According to DFT-r2SCAN, Sr6YAl(BO3)6 (R-3) has a frequency of the most intense IR-active phonon of 1220 1/cm, an integrated intensity of the strongest infrared absorption band of 5709 km/mol, a total IR intensity of 23338 km/mol and a wavenumber of the highest-lying longitudinal polar phonon of 1355 1/cm.
According to DFT-r2SCAN, NASICON-type Na4Zr2Si3O12 has a frequency of the most intense IR-active phonon of 919 1/cm, an integrated intensity of the strongest infrared absorption band of 3760 km/mol, a total IR intensity of 18363 km/mol and a wavenumber of the highest-lying longitudinal polar phonon of 1104 1/cm.
At the r2SCAN+rVV10 and r2SCAN level, Sb2Si3O9 (P63/m) shows a frequency of the most intense IR-active phonon of 989 1/cm, an integrated intensity of the strongest infrared absorption band of 3135 km/mol, a total IR intensity of 12563 km/mol and a wavenumber of the highest-lying longitudinal polar phonon of 1126 1/cm.
At the r2SCAN+U and HSE06 level, YVF5 (C2/c) shows a frequency of the most intense IR-active phonon of 487 1/cm, an integrated intensity of the strongest infrared absorption band of 732 km/mol, a total IR intensity of 2006 km/mol and a wavenumber of the highest-lying longitudinal polar phonon of 635 1/cm.